Task: estimate the HSEsol result for rhombohedral Li4BaBi2 (space group R-3m).
Answer: volume per atom 25.2 Å3/atom